Computed values

## H-covered Si(001)-2×1, calculated in a cell of four dimers, reaction H* + H* → H2(g) (recombinative desorption) at neighbouring atoms of two dimers in one row (Si-H and Si-H), lateral cell area of 1.18 nm²
r2SCAN+rVV10 results
remark: this method missed its lab check on barriers
activation energy barrier (Ea): 2.34 eV
reverse reaction barrier relative to the adsorbed product state: 0.07 eV
effective energy barrier including the desorption step (largest climb from any state to any later state): 2.34 eV

## amorphous SiO2 surface with an OH density of 4.1 nm⁻², reaction Mo(C6H6)2 → Mo(C6H6)* + C6H6, slab cell with a surface area of 1.45 nm²
HSE06-D3(BJ)//r2SCAN+rVV10 results
remark: r2SCAN+rVV10 missed its lab check on barriers; a lower path may exist; one patch of a glass that a learned potential made; the products lie above the transition state; the slab has a lower form
Ea from the adsorbed state: 1.80 eV

## amorphous Si3N4 with 4.3 NH2 and 4.3 NH per nm², reaction N-H* + SiH4 → N-SiH3* + H2, 1.16 nm² cell
HSE06-D3(BJ)//r2SCAN+rVV10 results
remark: r2SCAN+rVV10 missed its lab check on barriers; its edge-sharing tetrahedra may be unusually reactive; one patch of a glass that a learned potential made; the saddle may be that of another motion; the slab has a lower form
Ea from the adsorbed state: 1.46 eV
ETS − E(separated reactants): 0.98 eV